Simulation summary

Gd4Zr3O12 [P-1]
functional: r2SCAN shifted to the HSE06 gap
long-wavelength refractive index: 2.02
high-frequency dielectric constant ε∞: 4.06
refractive index n (λ = 589 nm): 2.05
birefringence Δn at long wavelengths: 0.041
double refraction for 589 nm light: 0.044
Abbe number Vd: 43

C4H7K3O12P2 [P-1]
functional: r2SCAN+rVV10
bulk/shear modulus ratio: 2.64
longitudinal elastic wave velocity (vl): 3.84 km/s
sound velocity vT (shear mode): 1.93 km/s
mean sound velocity vm: 2.16 km/s
Debye temperature: 282 K
minimum lattice thermal conductivity: 0.82 W/mK

Cs2USb2S6 [C2/m]
functional: r2SCAN+rVV10 shifted to the HSE06 gap
calculated E_onset − Eg: 0.32 eV
threshold energy for direct absorption of 10 per micrometer: 2.15 eV
direct absorption coefficient at 589 nm: 4.7 per μm
ideal PCE at 0.5 μm absorber thickness (direct transitions only): 19.0 %

Ca2Pd3CuAs4 [P-4m2]
functional: DFT (r2SCAN)
nearest-neighbour Pd–As distance: 2.45 Å
nearest-neighbour Cu–As distance: 2.54 Å
nearest-neighbour Ca–As distance: 3.23 Å

Y8PdCu2 [C2/m]
functional: DFT (r2SCAN)
calculated Eg: 0.0 eV

Hf3InC2 MAX phase
functional: DFT (r2SCAN)
R(450 nm): 46 %
R(550 nm): 49 %
R(633 nm): 46 %
R(650 nm): 46 %

6H hexagonal perovskite Ba3Cr2MoO9
functional: r2SCAN+U shifted to the HSE06 gap
long-wavelength refractive index: 2.37
high-frequency dielectric constant ε∞: 5.64
refractive index n (λ = 589 nm): 2.60
birefringence Δn at long wavelengths: 0.053
double refraction for 589 nm light: 0.099
threshold energy for direct absorption of 1 per micrometer: 2.61 eV

Y4Rh7Sn6 [Im-3m]
functional: DFT (r2SCAN)
interband contribution to ε2 at 0.5 eV: 50
interband contribution to ε2 at 0.75 eV: 30
interband contribution to ε2 at 1 eV: 18
interband contribution to ε2 at 1.25 eV: 20
interband contribution to ε2 at 1.5 eV: 30
interband contribution to ε2 at 2 eV: 24

KHfO(AsO4) [C2/c]
functional: DFT (r2SCAN)
electron mass parallel to the b-axis: 0.46 m_e
CB effective mass me* at 15° from the a* direction: 0.50 m_e
conduction-band effective mass at 15° from the c axis: 0.71 m_e

NaAuI2 [R-3m]
functional: r2SCAN+rVV10
cell volume per atom: 39 Å³/atom

VFe4Ir [F-43m]
functional: hybrid DFT (HSE06)
calculated Eg: 0.0 eV

FePO4 [I-4]
functional: r2SCAN+U
formation energy: -2.2 eV/atom
experiment: FePO4 (heterosite, Pnma): formation enthalpy -299.6 kcal/mol, or -2.165 eV/atom

CaScMg6 [P-6m2]
functional: DFT (r2SCAN)
average partial charge on calcium by Bader partitioning: 1.18 e
average partial charge on scandium by Bader partitioning: 0.96 e
average partial charge on magnesium by Bader partitioning: -0.36 e

TaNiIr [C2/m]
functional: DFT (r2SCAN)
average Bader volume of Ta: 12.2 Å3
average Bader volume of Ni: 11.8 Å3
average Bader volume of Ir: 18.8 Å3

demicheleite-(I) (BiSI)
functional: r2SCAN+rVV10
modulus of rigidity (G): 11.5 GPa
E-modulus: 29.4 GPa
Poisson's ratio σ: 0.28
mass per unit volume: 6.59 g/cc
bulk modulus B: 20.8 GPa
universal anisotropy: 1.8
experiment: density 6.75 g/cm³ (paraelectric phase I, X-ray density)

CrV2O6 [Pc]
functional: r2SCAN+U
modulus of rigidity (G): 76.0 GPa
E-modulus: 199 GPa
Poisson's ratio σ: 0.31
mass per unit volume: 4.64 g/cc
bulk modulus B: 169 GPa
universal anisotropy: 1.6

Sr2Pt4CuSn3 [P-4m2]
functional: DFT (r2SCAN)
plasma energy ħω_p: 4.65 eV
√⟨v_F²⟩: 6.35 ×10⁵ m/s
electrical resistivity times electron MFP: 14.8 ×10⁻¹⁶ Ω m²
lowest Drude plasma frequency: 3.51 eV
Drude plasma energy (maximum over directions): 5.12 eV
resistivity scaling figure of merit ρλ for the best axis: 12.0 ×10⁻¹⁶ Ω m²

Au5SnSi [P4/mmm]
functional: DFT (r2SCAN)
λ_dip (reflectance): 740 nm
reflectance at the dip: 67 %

Sr3ZnIn2 [Cmmm]
functional: DFT (r2SCAN)
unscreened free-carrier plasma energy ħω_p: 4.86 eV
lowest bare plasma energy over all polarisations: 4.68 eV
lowest-energy plasmon: 10.10 eV
LSPR quality factor −ε′/ε″ (λ = 633 nm): 0.64
solar-weighted absorptance of an optically thick sample: 34 %
luminous transmittance T_lum for a 10 nm thin film: 36 %

RbNi(CN)2Cl [I4/mmm]
functional: DFT (r2SCAN)
ΔE_hull: 178 meV per atom
cohesive energy of the solid: 4.96 eV/atom
mass per unit volume: 2.82 g/cc

HfPtGa [P-62m]
functional: DFT (r2SCAN)
interband contribution to ε2 at 3 eV: 16
interband contribution to ε2 at 5 eV: 11

LiScGeSe3 [P21/m]
functional: r2SCAN+rVV10 shifted to the HSE06 gap
real part of the refractive index at 589 nm with the electric field 31° off the a axis: 2.96
principal refractive index at 589 nm (axis inclined 21° to c): 3.50
refractive index along the b axis at 589 nm: 3.68

WMo2Te2Se2S2 [P3m1]
functional: r2SCAN+rVV10
W 5d orbital occupancy per atom: 4.8
band center ε_5d − E_VBM of occupied W states: -4.33 eV
Mo 4d orbital occupancy per atom: 5.4
band center ε_4d − E_VBM of occupied Mo states: -2.93 eV
Te 5s orbital occupancy per atom: 1.8
band center ε_5s − E_VBM of occupied Te states: -11.50 eV

Sc2Pt3AuSi4 [P-4m2]
functional: DFT (r2SCAN)
electronic density of states at the Fermi level N(EF): 0.36 per eV per atom